First-principles data

Formula & Symmetry & Theory & Density [g/cm³] & Energy above competing phases [meV/atom] & Cohesive energy [eV/atom] \\
\hline
double perovskite WMgLaNaO6 & C2/m, monoclinic & r2SCAN & 6.44 & -22 & 6.08 \\